Computed values

## Ba3As2P (P-62m)
r2SCAN+rVV10 shifted to the HSE06 gap results
n∞: 2.73
high-frequency dielectric constant ε∞: 7.46
n(589 nm): 3.00
Δn (long-wavelength limit): 0.446
birefringence at a wavelength of 589 nm: 0.543
lowest photon energy with direct absorption coefficient α_dir ≥ 1 μm⁻¹: 1.71 eV

## Ba3AcMn2O8 (No. 38)
r2SCAN+U results
atomic volume: 14.8 Å³ per atom

## Y2CuGe4 (No. 38)
r2SCAN meta-GGA results
plasma energy: 4.01 eV
root-mean-square Fermi velocity: 6.69 ×10⁵ m/s
figure of merit ρ0λ: 22.7 ×10⁻¹⁶ Ω m²
smallest intraband plasma frequency: 2.33 eV
max. plasma freq.: 4.82 eV
ρλ product along the best axis: 16.6 ×10⁻¹⁶ Ω m²

## C4H8CuO6 (No. 2)
r2SCAN+rVV10 results
ΔHf: -0.80 eV per atom

## K3TlPu2Se6 (No. 12)
r2SCAN+rVV10 results
unsigned on-site spin magnetic moment (Pu, w/ SOC): 4.04 μB
net spin moment with SOC: 7.77 μB per formula unit

## CsHgAuSe2 (No. 67)
r2SCAN+rVV10 results
occupation n_4p per Se atom: 4.9
DOS-weighted average of E − E_VBM over occupied Se 4p states: -2.40 eV

## Ba2Al3Si (No. 25)
r2SCAN meta-GGA results
Al–Si nearest-neighbor distance: 2.51 Å
nearest-neighbour spacing d(Al–Al): 2.58 Å
Ba–Al nearest-neighbor distance: 3.60 Å
Ba–Si nearest-neighbor distance: 3.64 Å

## TaNi2Te2Se (P21/m)
r2SCAN+rVV10 results
mean Bader effective charge QB of Ni: -0.11 e
mean Bader effective charge QB of Ta: 1.49 e
mean Bader effective charge QB of Te: -0.28 e
mean Bader effective charge QB of Se: -0.70 e

## CaPd6As4 (No. 187)
r2SCAN meta-GGA results
unscreened Drude plasma frequency ħω_p: 3.42 eV
lowest bare plasma energy over all polarisations: 3.05 eV
energy of the lowest plasmon mode: 16.59 eV
plasmonic quality factor −ε1/ε2 at 633 nm: 0.38
solar energy absorption of an opaque layer: 42 %
visible transmittance T_vis at a film thickness of 10 nm: 38 %

## tetragonal Zn2TiO4
r2SCAN shifted to the HSE06 gap results
lowest photon energy with direct absorption coefficient α_dir ≥ 1 μm⁻¹: 4.35 eV
theoretical absorption edge offset above Eg: 0.19 eV
lowest photon energy with direct absorption coefficient α_dir ≥ 10 μm⁻¹: 4.79 eV
absorption coefficient at 589 nm from direct transitions: 0.00 per μm
ideal PCE at 0.5 μm absorber thickness (direct transitions only): 0.0 %

## CaAgZn (No. 12)
r2SCAN meta-GGA results
remark: metallic, and in good metals electrons carry most of the heat
ratio of bulk to shear moduli (K/G): 3.02
P-wave velocity VP: 3.75 km/s
transverse elastic wave velocity vt: 1.80 km/s
mean sound speed: 2.02 km/s
Debye characteristic temperature: 215 K
minimum phonon thermal conductivity: 0.52 W/mK

## Zr3Co6Ga2 (Im-3m)
r2SCAN meta-GGA results
occupation n_4p per Ga atom: 2.7
centre of gravity of the occupied Ga 4p states with respect to the Fermi energy: -3.44 eV

## Hf2Pd4Au3 (No. 12)
r2SCAN meta-GGA results
plasma energy: 3.65 eV
root-mean-square Fermi velocity: 4.53 ×10⁵ m/s
figure of merit ρ0λ: 18.0 ×10⁻¹⁶ Ω m²
smallest intraband plasma frequency: 3.18 eV
max. plasma freq.: 4.03 eV
ρλ product along the best axis: 14.7 ×10⁻¹⁶ Ω m²

## TlPmMgBr6 (P-31c)
r2SCAN+rVV10 results
Mg–Br nearest-neighbor distance: 2.68 Å
Pm–Br nearest-neighbor distance: 2.87 Å
Tl–Br nearest-neighbor distance: 3.26 Å

## Li2Al(CO3)(PO4) (P21/m)
r2SCAN meta-GGA results
occupation n_3p per Al atom: 0.7
DOS-weighted average of E − E_VBM over occupied Al 3p states: -5.39 eV
occupation n_2p per C atom: 1.4
DOS-weighted average of E − E_VBM over occupied C 2p states: -5.74 eV
occupation n_3p per P atom: 1.1
DOS-weighted average of E − E_VBM over occupied P 3p states: -5.42 eV

## Fe5Ir (No. 65)
r2SCAN meta-GGA results
volume-normalised absorption cross-section of a small spherical particle in water over 400–700 nm: 14 μm²/μm³
volume-normalised absorption cross-section of a small spherical particle in water over 700–1350 nm: 4.8 μm²/μm³

## AgS4 (No. 12)
r2SCAN+rVV10 results
unscreened Drude plasma frequency ħω_p: 2.43 eV
lowest bare plasma energy over all polarisations: 0.57 eV
energy of the lowest plasmon mode: 19.90 eV
interband absorption edge: 1.35 eV
solar energy absorption of an opaque layer: 69 %
visible transmittance T_vis at a film thickness of 10 nm: 63 %

## Y3FeGe3 (No. 12)
r2SCAN meta-GGA results
atomic volume: 21.1 Å³ per atom

## TlBaPaS4 (No. 107)
r2SCAN+rVV10 shifted to the HSE06 gap results
theoretical absorption edge offset above Eg: 0.67 eV
lowest photon energy with direct absorption coefficient α_dir ≥ 10 μm⁻¹: 3.01 eV
absorption coefficient at 589 nm from direct transitions: 0.00 per μm
ideal PCE at 0.5 μm absorber thickness (direct transitions only): 6.2 %

## BiAuOS (No. 4)
r2SCAN meta-GGA results
occupation n_2p per O atom: 5.0
DOS-weighted average of E − E_VBM over occupied O 2p states: -3.88 eV
occupation n_3p per S atom: 4.7
DOS-weighted average of E − E_VBM over occupied S 3p states: -2.83 eV

## Ag8Te2S (C2/m)
r2SCAN meta-GGA results
atomic volume: 21.3 Å³ per atom

## RbAg4Br7 (Immm)
r2SCAN+rVV10 results
CIE 1976 lightness: 24
color coordinate a*: 39
b* coordinate in CIELAB colour space: -6
chroma C*: 40

## Mg2Cr3TiS8 (No. 166)
r2SCAN meta-GGA results
m* of holes parallel to the (001) plane: 2.7 mₑ
hole effective mass along the c axis: 1.4 mₑ

## Sr2IrN2 (No. 139)
r2SCAN meta-GGA results
ΔHf: -0.71 eV per atom